Simulation summary

Bi2LiKO6 in R3m by DFT (r2SCAN) => formation energy from the elements -0.96 eV per atom
MoSi2-type PdZr2 by PET-OMat-S (machine-learned potential) => elastic modulus C44 53.01 GPa, Poisson's ratio (Voigt–Reuss–Hill average) 0.342, polycrystalline longitudinal elastic wave velocity v_l 4.657 km/s, transverse acoustic velocity v_T in polycrystalline form 2.285 km/s, Debye temperature (elastic) 280.8 K